crystal  symmetry  method  result
monoclinic NaMnPaN3 (sodium manganese protactinium nitride)  C2/m  r2SCAN meta-GGA  magnitude of the Mn spin magnetic moment with spin-orbit coupling 2.86 μB
ZrFe4B4  P42/nmc  r2SCAN meta-GGA  absorption cross section per particle volume (C_abs/V) for a small sphere immersed in water, 400 to 700 nm 13 μm²/μm³; absorption cross section per particle volume (C_abs/V) for a small sphere immersed in water, 700 to 1350 nm 3.9 μm²/μm³
Rb2Pb2Ge2O7  P-3m1  r2SCAN meta-GGA  average atomic basin volume of rubidium from Bader analysis 25.1 Å³; average atomic basin volume of lead from Bader analysis 28.3 Å³; average atomic basin volume of germanium from Bader analysis 8.2 Å³; average atomic basin volume of oxygen from Bader analysis 16.9 Å³
Sc6OsZn5  Cmmm  r2SCAN meta-GGA  average atomic basin volume of scandium from Bader analysis 11.7 Å³; average atomic basin volume of osmium from Bader analysis 30.5 Å³; average atomic basin volume of zinc from Bader analysis 23.3 Å³